Crystal & Space group & System & Theory & Result \\
\hline
Ba1 Ge2 & No. 164 & on the lattice of BaSi2 & PBEsol+D3(BJ) & average DOS within approximately ±0.2 eV of the Fermi level 0.185 states/eV per atom; Fermi-surface average of v_F 5.501 10⁵ m/s \\
ZrCuAl & Imma & +3% uniaxial strain along [010] & DFT (LDA) & average DOS within approximately ±0.2 eV of the Fermi level 1.151 states/eV per atom \\
O1 Pb1 Sc3 & No. 221 & - & DFT-r2SCAN & average DOS within approximately ±0.2 eV of the Fermi level 0.999 states/eV per atom \\
ordered Rb₀.₅Cs₂.₅As & No. 156 & - & DFT-PBEsol & average DOS within approximately ±0.2 eV of the Fermi level 0.467 states/eV per atom; G_Hill 3.29 GPa; E_Hill 8.97 GPa; C11 15.14 GPa; C12 11.87 GPa; C13 4.06 GPa \\
CaIrIn2 & Cmcm & - & DFT (LDA) & average DOS within approximately ±0.2 eV of the Fermi level 0.474 states/eV per atom \\
ordered La₂Ru₂Al₀.₅Ga₀.₅ & No. 5 & +2.4% biaxial strain in the (100) plane & DFT (LDA) & average DOS within approximately ±0.2 eV of the Fermi level 0.493 states/eV per atom \\
Ag2 Co1 Cu2 & No. 139 & - & DFT-PBEsol & average DOS within approximately ±0.2 eV of the Fermi level 0.757 states/eV per atom; spin polarization near E_F -61.84 %; maximum local spin moment 1.478 Bohr magnetons; magnetocrystalline anisotropy per atom (positive favours an easy axis over an easy plane) 0.049 meV atom⁻¹; MAE per unit volume (positive for easy-axis anisotropy) 0.593 MJ/m³; orbital part of the moment on the most strongly magnetic element 0.109 Bohr magnetons \\
Ni2 Pd5 Sb1 & No. 139 & - & vdW-DF-cx & average DOS within approximately ±0.2 eV of the Fermi level 1.128 states/eV per atom; spin polarization near E_F -66.89 %; maximum local spin moment 0.547 Bohr magnetons \\
In1 Pd2 Ta1 & No. 123 & - & DFT-HSE06 & average DOS within approximately ±0.2 eV of the Fermi level 0.408 states/eV per atom; Fermi-surface average of v_F 5.166 10⁵ m/s \\
HfTaNbWC4 & Cm & -1.5% uniaxial strain along [001] & SCAN+rVV10 & average DOS within approximately ±0.2 eV of the Fermi level 0.295 states/eV per atom \\
Co4 Ga5 Rh1 & No. 123 & - & DFT-PBEsol & average DOS within approximately ±0.2 eV of the Fermi level 0.531 states/eV per atom; spin polarization near E_F 21.82 %; G_Hill 73.88 GPa; E_Hill 197.6 GPa; C11 246.6 GPa; C12 190.8 GPa \\
Sn1 Te4 Ti1 & No. 10 & - & rev-vdW-DF2 & average DOS within approximately ±0.2 eV of the Fermi level 0.572 states/eV per atom \\
C2 Nb3 & No. 127 & - & DFT-PBEsol & average DOS within approximately ±0.2 eV of the Fermi level 0.438 states/eV per atom; G_Hill 154.1 GPa; E_Hill 390.2 GPa; C11 487.8 GPa; C12 185.0 GPa; C13 174.0 GPa \\
Ag2 Bi1 In5 Ni2 & No. 156 & +3% biaxial strain in the (0001) plane, other dimensions held & DFT-PBEsol & average DOS within approximately ±0.2 eV of the Fermi level 0.491 states/eV per atom; strain energy 19.65 meV atom⁻¹; half-trace of the in-plane stress tensor (compression negative) 4.660 GPa \\
Fe6 Ga2 N1 & No. 123 & +0.8% biaxial strain in the (001) plane & TM & average DOS within approximately ±0.2 eV of the Fermi level 0.798 states/eV per atom; spin polarization near E_F -12.69 %; maximum local spin moment 2.253 Bohr magnetons \\
Sc2Rh4ZnIn & R-3m & - & MS-B86bl & average DOS within approximately ±0.2 eV of the Fermi level 0.334 states/eV per atom \\
Cu1 Ge1 U1 & No. 187 & - & DFT-HSE06 & average DOS within approximately ±0.2 eV of the Fermi level 0.341 states/eV per atom; spin polarization near E_F -25.71 %; maximum local spin moment 2.165 Bohr magnetons \\
Ba1 Pd2 Sb2 Sc1 & No. 164 & - & DFT-HSE06 & average DOS within approximately ±0.2 eV of the Fermi level 0.301 states/eV per atom \\
Nb7Pt & I4/mmm & on the lattice of V7Pt & DFT-PBEsol & average DOS within approximately ±0.2 eV of the Fermi level 0.647 states/eV per atom \\
PtCu3 & Pm-3m & +1.5% uniaxial strain along [110] & LDA (VWN) & average DOS within approximately ±0.2 eV of the Fermi level 0.467 states/eV per atom \\
As1 Hf2 Sc1 & No. 63 & - & WC & average DOS within approximately ±0.2 eV of the Fermi level 0.919 states/eV per atom \\
cubic Laves phase YCo2 & Fd-3m & +1.6% biaxial strain in the (111) plane & mBEEF & average DOS within approximately ±0.2 eV of the Fermi level 0.744 states/eV per atom; spin polarization near E_F -55.89 %; maximum local spin moment 1.300 Bohr magnetons \\
Pd1 Se1 Sn1 Te3 & No. 156 & +1.5% biaxial strain in the (0001) plane & vdW-DF2 & average DOS within approximately ±0.2 eV of the Fermi level 0.446 states/eV per atom \\
Mg1 Pd2 Zr1 & No. 225 & - & DFT-PBEsol & average DOS within approximately ±0.2 eV of the Fermi level 0.648 states/eV per atom; Fermi-surface average of v_F 5.095 10⁵ m/s; G_Hill 39.76 GPa; E_Hill 108.6 GPa; C11 169.4 GPa; C12 118.3 GPa \\